First-principles data

crystal	symmetry	case	functional	result
UWC2	Pnma	(001) surface, 16.5 Å film	r²SCAN+SOC	DOS within ~0.2 eV of EF 1.076 states/eV per atom
Ag2In2SeTe3	C2, no. 5	-	PBEsol	cell volume per atom 32 A^3/atom
InPd5Se	P4/mmm, no. 123	Sc-for-In substitution, site fraction 1/4	PBEsol	DOS within ~0.4 eV of EF 0.421 states/eV per atom
YLuSi2	Pm	-	PBEsol	DOS within ~0.4 eV of EF 0.504 states/eV per atom; G_VRH 71.14 GPa; isotropic Young's modulus in the Voigt–Reuss–Hill (VRH) scheme 172.4 GPa; YSi–LuSi mixing energy (Cmcm endmembers as reference) 8.325 meV/atom; ν_VRH 0.211; polycrystalline longitudinal elastic wave velocity vl 5.440 km/s